According to ωB97M-V//PBE0-D3(BJ), gaseous NbBr5 (N2 bath gas at 100 Pa, reactant at 10 Pa) (remark: not checked against measurements) has a base-10 logarithm of the equilibrium fraction of formula units that are monomeric at 100 °C of 0.0, a base-10 logarithm of the equilibrium fraction of formula units that are monomeric at 200 °C of 0.0, a base-10 logarithm of the equilibrium fraction of formula units that are monomeric at 300 °C of 0.0 and a base-10 logarithm of the equilibrium fraction of formula units that are monomeric at 400 °C of 0.0.
According to r2SCAN-D4//PBE0-D3(BJ), gaseous WBr5 (N2 bath gas at 100 Pa, reactant at 10 Pa) (remark: not checked against measurements; spin-orbit coupling is treated only roughly; a ground state's spin is unsure) has a base-10 logarithm of the equilibrium fraction of formula units that are monomeric at 100 °C of 0.0, a base-10 logarithm of the equilibrium fraction of formula units that are monomeric at 200 °C of 0.0, a base-10 logarithm of the equilibrium fraction of formula units that are monomeric at 300 °C of 0.0 and a base-10 logarithm of the equilibrium fraction of formula units that are monomeric at 400 °C of 0.0.
At the r2SCAN-D4//PBE0-D3(BJ) level, gaseous TaF5 (10 Pa in 100 Pa of N2) (remark: not checked against measurements) shows a base-10 logarithm of the equilibrium fraction of formula units that are monomeric at 100 °C of -1.0, a base-10 logarithm of the equilibrium fraction of formula units that are monomeric at 200 °C of 0.0, a base-10 logarithm of the equilibrium fraction of formula units that are monomeric at 300 °C of 0.0 and a base-10 logarithm of the equilibrium fraction of formula units that are monomeric at 400 °C of 0.0.
According to ωB97M(2)//PBE0-D3(BJ), gaseous HfF4 (10 Pa in 100 Pa of N2) (remark: not checked against measurements) has a base-10 logarithm of the equilibrium fraction of formula units that are monomeric at 100 °C of -1.6, a base-10 logarithm of the equilibrium fraction of formula units that are monomeric at 200 °C of -0.1, a base-10 logarithm of the equilibrium fraction of formula units that are monomeric at 300 °C of 0.0 and a base-10 logarithm of the equilibrium fraction of formula units that are monomeric at 400 °C of 0.0.
At the CCSD(T)//PBE0-D3(BJ) level, gaseous Al(CH3)2Cl (N2 bath gas at 100 Pa, reactant at 10 Pa) (remark: not checked against measurements) shows a base-10 logarithm of the equilibrium fraction of formula units that are monomeric at 100 °C of -1.9, a base-10 logarithm of the equilibrium fraction of formula units that are monomeric at 200 °C of -0.2, a base-10 logarithm of the equilibrium fraction of formula units that are monomeric at 300 °C of 0.0 and a base-10 logarithm of the equilibrium fraction of formula units that are monomeric at 400 °C of 0.0.
At the PBE0-D3(BJ) level, gaseous HfCl4 (N2 bath gas at 100 Pa, reactant at 10 Pa) (remark: not checked against measurements) shows a base-10 logarithm of the equilibrium fraction of formula units that are monomeric at 100 °C of 0.0, a base-10 logarithm of the equilibrium fraction of formula units that are monomeric at 200 °C of 0.0, a base-10 logarithm of the equilibrium fraction of formula units that are monomeric at 300 °C of 0.0 and a base-10 logarithm of the equilibrium fraction of formula units that are monomeric at 400 °C of 0.0.
According to PBE0-D3(BJ), gaseous Co(CO)4 (10 Pa in 100 Pa of N2) (remark: not checked against measurements) has a base-10 logarithm of the equilibrium fraction of formula units that are monomeric at 100 °C of 0.0, a base-10 logarithm of the equilibrium fraction of formula units that are monomeric at 200 °C of 0.0, a base-10 logarithm of the equilibrium fraction of formula units that are monomeric at 300 °C of 0.0 and a base-10 logarithm of the equilibrium fraction of formula units that are monomeric at 400 °C of 0.0.
At the ωB97M-V//PBE0-D3(BJ) level, gaseous MoCl4 (N2 bath gas at 100 Pa, reactant at 10 Pa) (remark: not checked against measurements; a ground state's spin is unsure) shows a base-10 logarithm of the equilibrium fraction of formula units that are monomeric at 100 °C of 0.0, a base-10 logarithm of the equilibrium fraction of formula units that are monomeric at 200 °C of 0.0, a base-10 logarithm of the equilibrium fraction of formula units that are monomeric at 300 °C of 0.0 and a base-10 logarithm of the equilibrium fraction of formula units that are monomeric at 400 °C of 0.0.
At the r2SCAN-D4//PBE0-D3(BJ) level, gaseous Cu(Me-amd) (10 Pa in 100 Pa of N2, Me-amd: N,N'-dimethylacetamidinate) (remark: not checked against measurements) shows a base-10 logarithm of the equilibrium fraction of formula units that are monomeric at 100 °C of -24.7, a base-10 logarithm of the equilibrium fraction of formula units that are monomeric at 200 °C of -17.8, a base-10 logarithm of the equilibrium fraction of formula units that are monomeric at 300 °C of -13.4 and a base-10 logarithm of the equilibrium fraction of formula units that are monomeric at 400 °C of -10.3.
At the ωB97M-V//PBE0-D3(BJ) level, gaseous HfI4 (N2 bath gas at 100 Pa, reactant at 10 Pa) (remark: not checked against measurements) shows a base-10 logarithm of the equilibrium fraction of formula units that are monomeric at 100 °C of 0.0, a base-10 logarithm of the equilibrium fraction of formula units that are monomeric at 200 °C of 0.0, a base-10 logarithm of the equilibrium fraction of formula units that are monomeric at 300 °C of 0.0 and a base-10 logarithm of the equilibrium fraction of formula units that are monomeric at 400 °C of 0.0.
According to r2SCAN-D4//PBE0-D3(BJ), gaseous AlI3 (N2 bath gas at 100 Pa, reactant at 10 Pa) (remark: not checked against measurements) has a base-10 logarithm of the equilibrium fraction of formula units that are monomeric at 100 °C of -0.3, a base-10 logarithm of the equilibrium fraction of formula units that are monomeric at 200 °C of 0.0, a base-10 logarithm of the equilibrium fraction of formula units that are monomeric at 300 °C of 0.0 and a base-10 logarithm of the equilibrium fraction of formula units that are monomeric at 400 °C of 0.0.